DFT results

When the gas-phase dissociative ionization e⁻ + PtCl2(tmeda) → PtCl2⁺ + tmeda + 2 e⁻ (tmeda: tetramethylethylenediamine) is calculated with r2SCAN-D4//ωB97X-D3(BJ) (remark: not checked against measurements), the reaction threshold energy from thermochemistry at 0 K is 13.54 eV.
When the gas-phase dissociative ionization e⁻ + YCl2(NEt2) → YCl(NEt2) + Cl⁺ + 2 e⁻ is calculated with r2SCAN-D4//ωB97X-D3(BJ) (remark: not checked against measurements), the reaction threshold energy from thermochemistry at 0 K is 18.36 eV.